DFT (r2SCAN) predicts that Ir₂TcW in Cmcm has an electric field gradient Vzz at Ir of -7.83 ×10²¹ V/m², an asymmetry parameter of the electric field gradient at Ir of 0.60, a magnitude of the Ir quadrupole coupling constant of 155 MHz and a highest-frequency Ir NQR line of 81.8 MHz.

DFT (r2SCAN) gives Ge₂IrSr₂ in C2/m an electric field gradient Vzz at Ir of 16.6 ×10²¹ V/m², an asymmetry parameter of the electric field gradient at Ir of 0.07, a magnitude of the Ir quadrupole coupling constant of 327 MHz and a highest-frequency Ir NQR line of 164 MHz.

DFT (r2SCAN) gives Os2O5 in C2/c an electric field gradient Vzz at Os of 6.79 ×10²¹ V/m², an asymmetry parameter of the electric field gradient at Os of 0.37, a magnitude of the Os quadrupole coupling constant of 141 MHz and a highest-frequency Os NQR line of 72.2 MHz.

DFT (r2SCAN) gives IrPtZr₂ in Amm2 an electric field gradient Vzz at Ir of 21.9 ×10²¹ V/m², an asymmetry parameter of the electric field gradient at Ir of 0.33, a magnitude of the Ir quadrupole coupling constant of 433 MHz, a highest-frequency Ir NQR line of 220 MHz, an electric field gradient Vzz at Pt of 26.8 ×10²¹ V/m² and an asymmetry parameter of the electric field gradient at Pt of 0.06.

DFT (r2SCAN) gives Ti2CoPt in P2/m an electric field gradient Vzz at Pt of -10.4 ×10²¹ V/m² and an asymmetry parameter of the electric field gradient at Pt of 0.97.

r2SCAN+rVV10 predicts that Ac₄Ir₂Se in R3̄m has an electric field gradient Vzz at Ir of -2.77 ×10²¹ V/m², an asymmetry parameter of the electric field gradient at Ir of 0.00, a magnitude of the Ir quadrupole coupling constant of 54.6 MHz and a highest-frequency Ir NQR line of 27.3 MHz.

DFT (r2SCAN) predicts that IrRuV₂ in Immm has an electric field gradient Vzz at Ir of 3.76 ×10²¹ V/m², an asymmetry parameter of the electric field gradient at Ir of 0.35, a magnitude of the Ir quadrupole coupling constant of 74.3 MHz and a highest-frequency Ir NQR line of 37.9 MHz.

DFT (r2SCAN) predicts that Y2Cu3AuGa4 in P-4m2 has an electric field gradient Vzz at Au of -7.23 ×10²¹ V/m², an asymmetry parameter of the electric field gradient at Au of 0.00, a magnitude of the Au quadrupole coupling constant of 95.6 MHz and a highest-frequency Au NQR line of 47.8 MHz.

DFT (r2SCAN) predicts that Ge₃IrLa₂ in P6/mmm has an electric field gradient Vzz at Ir of 31.8 ×10²¹ V/m², an asymmetry parameter of the electric field gradient at Ir of 0.00, a magnitude of the Ir quadrupole coupling constant of 628 MHz, a highest-frequency Ir NQR line of 314 MHz and an asymmetry parameter of the electric field gradient at Ge of 0.00.

r2SCAN+rVV10 predicts that La2IrTe in R3m has an electric field gradient Vzz at Ir of -6.57 ×10²¹ V/m², an asymmetry parameter of the electric field gradient at Ir of 0.00, a magnitude of the Ir quadrupole coupling constant of 130 MHz and a highest-frequency Ir NQR line of 64.9 MHz.

r2SCAN+rVV10 predicts that AuCl₄K₂ in P4/mmm has an electric field gradient Vzz at Au of 23.4 ×10²¹ V/m² and an asymmetry parameter of the electric field gradient at Au of 0.00.

DFT (r2SCAN) gives CuH₆IrK₂ in P3̄m1 an electric field gradient Vzz at Ir of 0.31 ×10²¹ V/m² and an asymmetry parameter of the electric field gradient at Ir of 0.00.

DFT (r2SCAN) gives AuPd₁₂Sn₃ in P4/mmm an electric field gradient Vzz at Au of 2.24 ×10²¹ V/m², an asymmetry parameter of the electric field gradient at Au of 0.00, a magnitude of the Au quadrupole coupling constant of 29.6 MHz and a highest-frequency Au NQR line of 14.8 MHz.

DFT (r2SCAN) predicts that Ni₂PtSr in R3̄m has an electric field gradient Vzz at Pt of 11.4 ×10²¹ V/m² and an asymmetry parameter of the electric field gradient at Pt of 0.00.

DFT (r2SCAN) predicts that Ir₂La₃RhSn₃ in P6̄2m has an electric field gradient Vzz at Rh of 0.92 ×10²¹ V/m².

r2SCAN+rVV10 predicts that K2Au2ThSe4 in C2/m has an electric field gradient Vzz at Au of 14.9 ×10²¹ V/m² and an asymmetry parameter of the electric field gradient at Au of 0.04.

DFT (r2SCAN) gives AuBaCa₂ in Cmcm an electric field gradient Vzz at Ba of -8.65 ×10²¹ V/m², an asymmetry parameter of the electric field gradient at Ba of 0.27, a magnitude of the Ba quadrupole coupling constant of 49.3 MHz, a highest-frequency Ba NQR line of 25.0 MHz, an electric field gradient Vzz at Ca of -0.43 ×10²¹ V/m² and an asymmetry parameter of the electric field gradient at Ca of 0.65.

r2SCAN+rVV10 gives As₄Au₂La₃ in C2/m an electric field gradient Vzz at Au of 18.9 ×10²¹ V/m², an asymmetry parameter of the electric field gradient at Au of 0.62, a magnitude of the Au quadrupole coupling constant of 250 MHz and a highest-frequency Au NQR line of 133 MHz.

DFT (r2SCAN) gives Sc3IrPd2 in P4/mmm an electric field gradient Vzz at Ir of 1.10 ×10²¹ V/m², an asymmetry parameter of the electric field gradient at Ir of 0.00, a magnitude of the Ir quadrupole coupling constant of 21.8 MHz, a highest-frequency Ir NQR line of 10.9 MHz and an electric field gradient Vzz at Pd of 0.36 ×10²¹ V/m².

DFT (r2SCAN) predicts that Hg3(PO4)Cl in P213 has an electric field gradient Vzz at Hg of -25.6 ×10²¹ V/m², an asymmetry parameter of the electric field gradient at Hg of 0.53, a magnitude of the Hg quadrupole coupling constant of 239 MHz and a highest-frequency Hg NQR line of 125 MHz.

DFT (r2SCAN) predicts that AuIn₂Na in Cmcm has an electric field gradient Vzz at Au of 15.6 ×10²¹ V/m² and an asymmetry parameter of the electric field gradient at Au of 0.01.

DFT (r2SCAN) gives Au₂Pd₄Zn₃ in C2/m an electric field gradient Vzz at Au of -1.99 ×10²¹ V/m², an asymmetry parameter of the electric field gradient at Au of 0.37, a magnitude of the Au quadrupole coupling constant of 26.3 MHz and a highest-frequency Au NQR line of 13.4 MHz.

r2SCAN+rVV10 gives CdHgSe₂ in P4̄m2 an electric field gradient Vzz at Hg of -0.51 ×10²¹ V/m², an asymmetry parameter of the electric field gradient at Hg of 0.00, a magnitude of the Hg quadrupole coupling constant of 4.76 MHz and a highest-frequency Hg NQR line of 2.38 MHz.

DFT (r2SCAN) gives SrScPt2Al in I-4m2 an electric field gradient Vzz at Pt of 31.3 ×10²¹ V/m² and an asymmetry parameter of the electric field gradient at Pt of 0.83.